CCSD(T)//ωB97X-D3(BJ) run on the gas-phase ion-pair formation e⁻ + SbH2(SiH3) → SbH(SiH3)⁺ (rearranged) + H⁻ + e⁻ (remark: not checked against measurements) finished: thermodynamic energy threshold E_thr at 0 K = 10.17 eV
LAK ΔSCF on r²SCAN geometries run on low-density non-crystalline InGaZnO4 (mass density 4.75 g/cm³), nearest metal to an H on metal at an O vacancy holding two H (charge 0) (remark: not checked against measurements; a learned potential made the glass) finished: avg. ΔBE(Ga 2p) (6 Ga sites, vs. mean Ga BE of the defect-free film) = -0.02 eV, lowest Ga 2p binding energy shift among 6 Ga sites with respect to the Ga average in the defect-free film = -0.22 eV, Eb(Ga 2p, highest of 6 Ga sites) − Eb(Ga 2p, defect-free film mean) = 0.29 eV, 1σ scatter in ΔEB(Ga 2p) over 6 sites where the atom is Ga = 0.20 eV, avg. ΔBE(In 3d) (5 In sites, vs. mean In BE of the defect-free film) = 0.11 eV, lowest In 3d binding energy shift among 5 In sites with respect to the In average in the defect-free film = -0.12 eV
r²SCAN+rVV10 run on amorphous SiO2 film surface with an areal OH density of 4.1/nm², reaction WF6 → WF5* + F* (opening one of the surface's Si-O bonds), cell footprint 1.45 nm² (remark: one patch of a glass that a learned potential made; the slab has a lower form) finished: Bader partial charge on the reacting Si atom in the transition-state structure = 3.36 e, Bader partial charge on the reacting O atom in the transition-state structure = -1.44 e, Bader partial charge on the reacting W atom in the transition-state structure = 3.44 e, Bader partial charge on the reacting F atom in the transition-state structure = -0.82 e
r²SCAN+rVV10 run on single Zn atom on freestanding 1H-WSe2 monolayer with an Se divacancy formed by removing the top and bottom Se atoms of one column (remark: this method missed its lab check) finished: adsorption energy at the most stable site, relative to the isolated atom (positive = bound) = 0.33 eV, energy at the penetration transition state, referenced to the free atom = 1.57 eV, energy relative to bulk Zn at its deepest site = 1.36 eV, ΔETS for passing through the sheet (ref. bulk Zn) = 3.26 eV, energy relative to an adatom on the pristine sheet at its deepest site = -0.14 eV, transition-state energy of through-layer migration, adatom on the pristine layer as reference = 1.75 eV
B2GP-PLYP-D3(BJ)//ωB97X-D3(BJ) run on dissociation of an isolated IrO2Cl molecule into IrO2 and Cl⁻ upon capture of a free electron (remark: not checked against measurements) finished: thermodynamic energy threshold E_thr at 0 K = 0.03 eV
r²SCAN-D4//ωB97X-D3(BJ) run on gaseous AsHBr2, name: dibromoarsine (remark: not checked against measurements) finished: adiabatic ionization potential = 9.50 eV, VEA = 0.50 eV, adiabatic electron affinity (AEA) = 2.03 eV, negative-ion vertical detachment energy = 3.68 eV
r²SCAN+rVV10 run on polar Pca2_1 Hf0.5Zr0.5O2(111) slab between the (0001) faces of two ruthenium electrodes shorted together, tFE = 10 cation layers, ordered cations, hcp-Ru strained to the FE lattice, abrupt monodomain model, P vs. cubic fluorite (remark: not checked against measurements) finished: fraction of the bulk out-of-plane polarization retained at the center of the film = 105 %
LC-ωPBE-D3(BJ)/SMD//B3LYP-D4 run on oxidation of the Si-Si bond in the silicon cluster model Si(OH)3-SiH3 by H2O2 in aqueous solution, 1 further explicit water, etchant at 1 mol/L, an alternative to the lowest path found, one-step oxidation (remark: this method missed its lab check) finished: free energy of activation ΔG_act (25 °C, max. rise from reactants or any prior minimum) = 166.5 kJ/mol
RPBE//r²SCAN+rVV10 run on F-covered amorphous HfO2 (6.7 F atoms/nm²), reaction Hf* + F* + H2(g) → HfH* + HF(g) at a top Hf atom (originally bonded to 5 F and 1 O), simulation cell with a 1.19 nm² cross-section parallel to the surface (remark: not checked against measurements; one patch of a glass that a learned potential made; the surface is metastable, as it has a lower form) finished: reaction energy of the ligand's uptake = 1.78 eV
r²SCAN+rVV10//rev-vdW-DF2 run on dissociation of adsorbed CH2CHC into CH2CC* and H* on Al-terminated Al3Ti(110) (remark: the same calculation in rev-vdW-DF2 missed its lab check) finished: Ea from the adsorbed reactant = 1.19 eV
r²SCAN+rVV10 run on wurtzite-structure AlN containing 8.33 at.% boron and 8.33 at.% gadolinium relative to total cations, unstressed, disorder represented by a single Al40B4Gd4N48 quasirandom cell (remark: not checked against measurements) finished: unit-cell dimension a = 3.141 Å, cell parameter c = 4.959 Å
hybrid DFT (HSE06) run on 4H-SiC, complex formed by a carbon-site vacancy and a carbon-site vacancy, most stable geometry for each charge state (remark: its two charges lie on unlike sites or axes; not checked against measurements) finished: (+/0) defect level above the top of the valence band = 1.74 eV, pressure coefficient of the energy separation from the VBM up to the (+1/0) level = 4 meV/GPa, rate of change with pressure of EC − ET for the (+1/0) level = -1 meV/GPa
r²SCAN+rVV10//rev-vdW-DF2 run on formation of C* and O* from CO* on the Mo(110) facet with O preadsorbed at an areal density of 10.7 nm⁻², 1.12 nm² of surface per periodic cell (remark: the same calculation in rev-vdW-DF2 missed its lab check on clean surfaces' barriers; the layer has a lower arrangement that the search missed; the layer rearranges into a higher form than its reference, and a lower one may exist) finished: Ea from the adsorbed reactant = 1.07 eV, Ea,rev (from separately adsorbed products) = 2.71 eV, difference in gas-referenced transition-state energy between the covered and clean surfaces (covered − clean) = 0.57 eV
harmonic transition-state theory on r²SCAN+rVV10//rev-vdW-DF2 run on the reaction CH3CH(CH3)NCHCNCH(CH3)CH3* → CH3CH(CH3)NCHC* + CH3CH(CH3)N* on Si-terminated CoSi2(111) (remark: the same calculation in rev-vdW-DF2 missed its lab check on barriers) finished: log10 of the forward rate constant in s⁻¹ at 200 °C = -0.4, log10 of the forward rate constant in s⁻¹ at 300 °C = 1.9, log10 of the forward rate constant in s⁻¹ at 400 °C = 3.6, log10 of the reverse rate constant in s⁻¹ at 300 °C, per site at unit coverages = 5.6
ωB97X-D3(BJ) run on gaseous GeH2Me2, name: dimethylgermane finished: Hirshfeld atomic charge of Ge = 0.32 e, Hirshfeld atomic charge of each terminal H bound to the Ge centre = -0.07 e, Hirshfeld charge on each CH3 ligand = -0.09 e
optB88-vdW//rev-vdW-DF2 run on NH2 adlayer on Si-terminated C54-TiSi2(111), 1.36 nm² of surface per periodic cell (remark: not checked against measurements; the surface itself rearranges; lies above a mixture of thinner and denser layers in rev-vdW-DF2) finished: E_f per adsorbate at 7.3 nm⁻² (average, referenced to NH3(g) and H2(g)) = -0.65 eV, E_f per adsorbate at 8.8 nm⁻² (average, referenced to NH3(g) and H2(g)) = -0.58 eV